* MgLaB (#63): r2SCAN lightness in the CIE L*a*b* color space 82, a* -1, CIE b* 6, chroma (C*$_{ab}$) 6
* WCu$_3$Te$_4$ (#215): r2SCAN+rVV10 lightness in the CIE L*a*b* color space 72, a* -6, CIE b* 12, chroma (C*$_{ab}$) 13
* Al$_{12}$Zn$_3$Cu (#123): r2SCAN lightness in the CIE L*a*b* color space 93, a* -2, CIE b* -2, chroma (C*$_{ab}$) 3
* Al$_9$Ir$_2$Ca (#191): r2SCAN lightness in the CIE L*a*b* color space 81, a* -4, CIE b* -4, chroma (C*$_{ab}$) 6
* V3W2 (C2/m): r2SCAN lightness in the CIE L*a*b* color space 80, a* 0.00, CIE b* 2, chroma (C*$_{ab}$) 2
* AlW4S8 (F-43m): r2SCAN lightness in the CIE L*a*b* color space 67, a* -2, CIE b* -2, chroma (C*$_{ab}$) 3
* La2CuGa3Al4 (P-4m2): r2SCAN lightness in the CIE L*a*b* color space 81, a* 1, CIE b* 1, chroma (C*$_{ab}$) 2
* AlZrRu$_2$ (#123): r2SCAN lightness in the CIE L*a*b* color space 72, a* -3, CIE b* -3, chroma (C*$_{ab}$) 4
* Mg3Pt2Cu (Cmmm): r2SCAN lightness in the CIE L*a*b* color space 87, a* 0.00, CIE b* 5, chroma (C*$_{ab}$) 5
* VFeNiPt (I-4m2): r2SCAN lightness in the CIE L*a*b* color space 83, a* 0.00, CIE b* -1, chroma (C*$_{ab}$) 1
* LaNiCuZn (R3m): r2SCAN lightness in the CIE L*a*b* color space 81, a* 0.00, CIE b* 4, chroma (C*$_{ab}$) 4
* NiCo$_3$ (#25): r2SCAN lightness in the CIE L*a*b* color space 87, a* -3, CIE b* 1, chroma (C*$_{ab}$) 3
* Rh$_3$La$_3$Te$_4$ (#220): r2SCAN lightness in the CIE L*a*b* color space 68, a* 7, CIE b* 2, chroma (C*$_{ab}$) 7
* Rh$_7$La$_3$Sb$_4$ (#12): r2SCAN lightness in the CIE L*a*b* color space 76, a* 0.00, CIE b* 5, chroma (C*$_{ab}$) 5
* Pt2Ge (P4/nmm): r2SCAN lightness in the CIE L*a*b* color space 78, a* 0.00, CIE b* 5, chroma (C*$_{ab}$) 5
* SnGa$_3$Ag$_2$ (#63): r2SCAN lightness in the CIE L*a*b* color space 92, a* 0.00, CIE b* 1, chroma (C*$_{ab}$) 2
* BaSr2Ge4 (Immm): r2SCAN lightness in the CIE L*a*b* color space 67, a* -1, CIE b* -8, chroma (C*$_{ab}$) 8
* SnZr$_3$P (#63): r2SCAN lightness in the CIE L*a*b* color space 74, a* 2, CIE b* 4, chroma (C*$_{ab}$) 5
* Sn$_2$Cu$_2$Sc (#139): r2SCAN lightness in the CIE L*a*b* color space 77, a* 4, CIE b* 3, chroma (C*$_{ab}$) 5
* Y6AgAl5 (Cmmm): r2SCAN lightness in the CIE L*a*b* color space 81, a* 1, CIE b* 3, chroma (C*$_{ab}$) 3
* NbVCAs (P-3m1): r2SCAN lightness in the CIE L*a*b* color space 77, a* 1, CIE b* 7, chroma (C*$_{ab}$) 7
* Al$_4$Zn$_3$PdCa$_2$ (#115): r2SCAN lightness in the CIE L*a*b* color space 80, a* 2, CIE b* 2, chroma (C*$_{ab}$) 3
* Zn$_4$Au$_5$Sc (#123): r2SCAN lightness in the CIE L*a*b* color space 83, a* 5, CIE b* 4, chroma (C*$_{ab}$) 6
* RhY$_4$Sb (#11): r2SCAN lightness in the CIE L*a*b* color space 71, a* 2, CIE b* -2, chroma (C*$_{ab}$) 2